At the LDA level, Rh substituting for Ru in Na4RuH6 [R-3c] (1 in 4) (remark: doubtful) shows a total spin magnetic moment of the cell of 0.279 μB and a maximum spin magnetic moment on a single atom of 0.055 μB. At the HSE06 level, a neutral gallium vacancy defect (Vac_Ga) (site 1 of 3) in tetragonal Sr₂Zn₃Ga₄Si [P4̄m2, tetragonal] (30-atom cell) shows a N(E) within ~0.4 eV of EF of 0.276 states/eV per atom. At the r2SCAN level, tetragonal ordered LaIr₂Si₁.₇₅Ge₀.₂₅ [I4̄2m, tetragonal] shows a density ρ of 11.05 g/cm3, a mean nearest-neighbor separation of 2.595 Å, an a-axis length of 5.959 Å, a length of lattice vector c of 20.00 Å, a mean nearest-neighbour (NN) distance of germanium for a coordination number of 4 of 2.501 Å and a mean nearest-neighbour (NN) distance of silicon for a coordination number of 4 of 2.455 Å. At the BEEF-vdW level, monoclinic MnRh₃Pt [P2₁/m, monoclinic] (remark: not the ground state) shows a N(E) within ~0.2 eV of EF of 1.189 states/eV per atom, a spin polarization around the Fermi energy of 26.46 % and a maximum spin magnetic moment on a single atom of 3.086 μB.